DFT results

formula & space group & system & method & remark & surface energy per unit area [J/m2] \\
\hline
Nb1 Ta6(11$\bar{2}$0) surface & R$\bar{3}$ & 12.3 Å film & vdW-DF & doubtful: it includes the strain energy of another functional's geometry & 2.65 \\
Br4 Cl2 K2 Nb1(001) surface & C2/m & 17.7 Å film & LDA & doubtful: it includes the strain energy of another functional's geometry & 0.12 \\
Au8 Pd3(100) surface & C2/m & 8.6 Å film & r²SCAN+D3(BJ) & doubtful: it includes the strain energy of another functional's geometry & 1.76 \\
Al2 As1 Ga4 Sb5(100) surface & C2 & 6.4 Å film & LDA & doubtful: it includes the strain energy of another functional's geometry & 0.75 \\
Ag1 W7(010) surface & Cmmm & 8.9 Å film & r²SCAN+SOC & doubtful: it includes the strain energy of another functional's geometry & 3.09 \\
L10 VPt(110) surface & - & 17.0 Å film & PBEsol & - & 2.98 \\
Cl4 Cs2 Mg1(001) surface & I4/mmm & 8.4 Å film & r2SCAN & - & 0.08 \\
Ba2 Hf1 O4(001) surface & I4/mmm & 6.7 Å film & r2SCAN & - & 0.60 \\
Ge1 Si1 Sr1 Zn2(100) surface & I4mm & 6.5 Å film & PBEsol & - & 0.95 \\
Ag1 Cd2 Ga1 Se4(100) surface & I$\bar{4}$2m & 6.0 Å film & r2SCAN & - & 0.56 \\
Mg2Cd3S4Te & R3m & (11-20) surface, 6.3 Å film & PBEsol & - & 0.44 \\
Hf2TiGe2 & P4/mbm & (101) surface, 9.8 Å film & LDA & doubtful: it includes the strain energy of another functional's geometry & 2.49 \\
Hf2 Mg1 O5(001) surface & Cmcm & 15.5 Å film & MACE-MPA-0 (machine-learned potential) & - & 1.62 \\
Cl5 Cs2 Ni1(100) surface & I4mm & 18.0 Å film & LDA & doubtful: it includes the strain energy of another functional's geometry & 0.19 \\
Ga2 Pt2 Rh1(0001) surface & P$\bar{3}$m1 & 10.4 Å film & HSE12 & doubtful: it includes the strain energy of another functional's geometry & 1.45 \\
Al1 Cu2 Ta1(110) surface & P4/mmm & 10.1 Å film & HSE06 & doubtful: it includes the strain energy of another functional's geometry & 1.94 \\
Ge1 La6 Te5(010) surface & C2/m & 6.7 Å film & HSE06 & doubtful: it includes the strain energy of another functional's geometry & 0.64 \\
TiAu4 & I4/m & (100) surface, 9.7 Å film & r²SCAN+SOC & doubtful: it includes the strain energy of another functional's geometry & 1.73 \\
SrScAgSeTe2 & Cmcm & (010) surface, 14.1 Å film & vdW-DF3-opt2 & doubtful: it includes the strain energy of another functional's geometry & 0.73 \\
C1 Hf1 S1 Zr1(11$\bar{2}$0) surface & R3m & 10.1 Å film & mBEEF & doubtful: it includes the strain energy of another functional's geometry & 2.20 \\
Ti3Pt3Ge2Si & Imm2 & (100) surface, 8.3 Å film & HSE06 & doubtful: it includes the strain energy of another functional's geometry & 2.25 \\
Mg2Ag3In & P-3m1 & (10-10) surface, 4.1 Å film & vdW-DF-cx & doubtful: it includes the strain energy of another functional's geometry & 1.20 \\
C1 Cr1 Mo1 N1(11$\bar{2}$0) surface & P3m1 & 8.3 Å film & LDA & doubtful: it includes the strain energy of another functional's geometry & 2.95 \\
Cu4 Ru1 Y5(110) surface & P4/mmm & 9.6 Å film & PBEsol & - & 1.26 \\